Calculated properties

With r2SCAN meta-GGA, we obtain for vacancy-assisted Sb migration in RhAl (rhodium aluminide) (No. 221) (Sb_Rh + V_Rh start, lowest-energy pair with Sb on the Al site, rich limits from the elemental phases or spontaneous vacancy formation, competing phases ignored) (remark: this method missed its lab check; may not be converged with the cell's size; an upper bound; diffusion in real samples may be far faster) a diffusion activation energy at the equilibrium vacancy concentration under Rh-rich conditions of 4.88 eV and a diffusion activation energy at the equilibrium vacancy concentration under Al-rich conditions of 3.10 eV.
Calculations on Hf on Al's site next to Zr on Al's site in wurtzite AlN (P63mc) (charge +1, spin 1/2, about C1 symmetry, nucleus: Hf with 4 N at 2.03 to 2.08 Å, part of the defect, 3.05 Å from the atom with the most spin) with DD-PBE0 on HSE06 geometries yield a net spin within the atom's Voronoi cell of 0.258 electrons.
With HSE06 on r2SCAN geometries, we obtain for a Zn atom (bonded to 4 O; 3.90 Å from the defect) at an O vacancy with one H 2.4 Å away (charge -1; as H on metal; the missing O was bonded to 4 Zn; the metals nearest to the vacant site are Zn at 1.6 Å, Zn at 1.6 Å, Zn at 1.8 Å, Zn at 2.3 Å and Zn at 3.2 Å) in amorphous Ga-Zn mixed oxide with a molar Ga-to-Zn ratio of 1:5 (remark: such values missed their lab check; a learned potential made the glass; the structure isn't a minimum in HSE06; it may ionize in a larger cell; metals trap two of the electrons, and in HSE06 such forms are almost never as stable as charge +1) a ⁶⁷Zn C_Q of -14.8 MHz.
With DD-PBE0 on HSE06 geometries, we obtain for a Rh substitutional on Hf (Rh_Hf) in monoclinic hafnium oxide (charge +1, spin 1, about C1 symmetry, nucleus: O with 1 Rh at 1.90 Å and 2 Hf at 2.09 to 2.17 Å, 1.9 Å from the atom with the most spin) a ¹⁷O isotropic hyperfine coupling constant of -6.30 MHz, a ¹⁷O anisotropic hfi parameter (A∥ − a)/2 of -11.6 MHz, a ¹⁷O quadrupole coupling constant of -6.44 MHz and a net spin within the atom's Voronoi cell of 0.125 electrons.
Calculations on a W interstitial (Wᵢ) in HfC (hafnium carbide) (No. 225) with PBEsol on r2SCAN geometries (remark: not checked against measurements) yield an E_sol(W) vs. bulk W of 10.27 eV.
Calculations on the etch step (*O)2SiF2 + HF(g) + H2O(g) → (*O)SiF3 + *OH + H2O(g) (HF breaking the Si-O back bond, with H2O as the proton's relay; once the site has reacted with 1 HF) on amorphous SiO2 with 1.4 free OH per nm² (at the Si that starts bonded to F at 1.58, F at 1.58, O at 1.59 and O at 1.60 Å, whose 1.60 Å bond breaks, 1.45 nm² cell) with RPBE//r2SCAN+rVV10 (remark: r2SCAN+rVV10 missed its lab check on barriers; a better way to the gas may need less; a higher saddle may lie on the way; one patch of a glass that a learned potential made; one site of one small amorphous model; the saddle covers only a later part of the step; the saddle may be that of another motion; the surface is metastable, as it has a lower form) yield an overall reaction barrier, taken as the greatest climb from any state to a later one on the energy profile including desorption of 0.64 eV.
Calculations on the band of the Si-H stretch of SiH bonded to three Si (mixed with the As-H stretch of AsH2 bonded to Ge; 2 modes per cell) at the reacting site after the step AsH3(g) → AsH2* + H* (at two bonded surface atoms (bare Ge and bare Ge)) on otherwise H-covered Si(110) (1.3 nm² cell) with r2SCAN+rVV10 (remark: the product may have lower forms) yield an ω_harm (intensity-weighted mean) of 2165 1/cm, an anharmonic wavenumber ν̃_anh (Morse approximation) of 2087 1/cm and a harmonic wavenumber after deuteration (H → D) of 1556 1/cm.
Calculations on a Ga atom (bonded to 3 O and 1 H; to 4 O without the defect; 1.69 Å from the defect) at interstitial H (charge -1; as H on metal; nearest metals Zn at 1.7 Å, Ga at 1.7 Å, Ga at 3.2 Å, Ga at 3.3 Å and Ga at 3.4 Å) in amorphous Ga-Zn mixed oxide with a molar Ga-to-Zn ratio of 2:1 with LAK on r2SCAN geometries (remark: such values missed their lab check; a learned potential made the glass; usually not the lowest form at this charge; includes a lasting rearrangement of the glass) yield a ⁷¹Ga NMR quadrupolar coupling parameter C_Q of 24.5 MHz.
With r2SCAN+rVV10, we obtain for the reaction Te-O + H2O → Te-OH + H-O of one molecule with one Te-O bond in glassy TeO₂ (at one Te–O–Te linkage of 129°, 1.88 Å breaking bond selected for a low-energy final state, target Te bonded to 3 O, leaving O to 2 Te) (remark: a learned potential made the glass; the molecule splits at another bond first; the attacked bond doesn't fully break) a ZPE correction to the reaction energy (from the gas-phase molecule and pristine glass) of 0.11 eV.
Calculations on a S interstitial (Sᵢ) in Pt (platinum) (No. 225) (a further low-energy defect structure, 6 Pt adjacent to the S atom, which lies 1.97 Å from the closest ideal Pt site) with r2SCAN+rVV10 on rescaled r2SCAN geometries (remark: not checked against measurements; run without spin, though r2SCAN would give the crystal moments; the small cell strains the interstitial, raising its energy) yield a ΔE without ZPE vs. the lowest-energy r2SCAN site (S next to 4 Pt) of 0.10 eV.
With r2SCAN+rVV10, we obtain for a shorted capacitor of polar (Pca21) Hf0.5Zr0.5O2 (001) between Mo(110) electrodes (8 cation planes thick, ordered alloy, bcc Mo strained to fit the film, single domain, polarization counted from cubic fluorite, with Ge in place of all the outermost cations at its top interface, polarized toward the top interface) (remark: not checked against measurements; an interface reacted) a normal component of the electric field within the film (negative if directed against the polarisation) of -2.8 MV/cm.
With RPBE ΔSCF on r2SCAN+rVV10 geometries, we obtain for a Mo atom (in Cl4MoO; bonded to O and 4 Cl, and to N and 2 Ta of the surface) of reacted MoOCl4 (split into Cl4Mo (on N and Ta) and O (on Ta)) on adsorbate-free cubic-phase TaN(100) with structural distortion (coverage = 0.65/nm2) (remark: its lab check passed, but had no case like this; the thin slab distorts; the surface is metastable, as it has a lower form; the slab is probably too thin, so it may be 0.4 eV off; its calibration, in a metal, may not carry over; other products may be lower; less sure for a transition metal in a compound) a BE(Mo 3d5/2) relative to the Fermi edge with single-line experimental calibration of 228.42 eV.
With DD-r2SCAN, we obtain for a Li substitutional on Ga next to a Mg substitutional on Ga (Li_Ga–Mg_Ga) in wurtzite gallium nitride (M_tot = 1 μ_B at q = 0, M_tot = 2 μ_B at q = -1, metastable state at q = 0) (remark: may be a broken-symmetry spin state; the carrier's state changes on the way, so the curve is extrapolated; the carrier changes its orbital on the way; from an extrapolated curve; such barriers missed their lab check, and real ones can be far lower) a classical thermal barrier for electron capture from the 1D configuration-coordinate model, starting charge state 0 of 2.14 eV and a ΔEb for e⁻ capture (Marcus), initial charge state 0 of 2.03 eV.
With rev-vdW-DF2, we obtain for an ordered monolayer of the phosphonic acid C12H11O3P (R-PO(OH)2 → RPO3H* + H*, R = biphenyl-4-yl, H* on a surface anion) on bare rutile TiO₂(110) (coverage 3.49 molecules nm⁻², 2 per surface cell) (remark: this kind of calculation missed its lab check; sensitive to the slab's thickness; such tilts were far too large; protons moved, so the layer isn't quite the equation's product) an average inclination of the tails to the substrate normal of 38 °.
Calculations on an O atom (neighbours Zn at 1.96 Å (which has 4 O), Zn at 1.97 Å (4 O), Ga at 2.01 Å (5 O), In at 2.13 Å (5 O)) in amorphous In-Ga-Zn oxide (In:Ga:Zn = 1:3:6) (defect-free, quenched sample 5, 1 eV broadening, energy scale calibrated to ZnO's measured peak) with r2SCAN with half a core hole (remark: not checked against measurements; a learned potential made the glass) yield an absolute height of the 1st of 4 peaks in the oxygen K-edge absorption spectrum of 1.12 Mb, an absolute height of the 2nd of 4 peaks in the oxygen K-edge absorption spectrum of 0.86 Mb, a maximum cross-section of the 3rd of 4 peaks in the O K-edge absorption spectrum of 0.75 Mb and a photoabsorption cross-section σ at O K-edge peak 4 of 4 of 0.49 Mb.
With r2SCAN + transition-state theory with a kT/h prefactor, we obtain for a near-interface C dangling bond with three Si neighbours in SiO₂ on the polar 4H-SiC surfaces (0.8 Å into the 4H-SiC from interface 2, the C face, (000-1), of 4H-SiC against SiO2, total charge +1, reaction: C-F → bare C + F in a nearby bond) (remark: one path at one site in one model; not checked against measurements) a log₁₀ of the backward reaction rate constant, s⁻¹, at 125 °C of 10.1 and a log₁₀ of the backward reaction rate constant, s⁻¹, at 400 °C of 11.5.